| Crystal | System | Functional | Remark | Δμ per cell along the outward normal (final minus initial surface, any gaseous product removed) [e Å] |
|---|---|---|---|---|
| slab of Si(110) whose top-layer atoms are each capped with one H | etch step (*Si)SiF3 + F2(g) → *SiF + SiF4(g) (F2 breaking the last Si-Si back bond; once the site has reacted with 2 HF), 1.25 nm² slab model | r2SCAN+rVV10 | may include the relief of strain in an etched pit | 0.12 |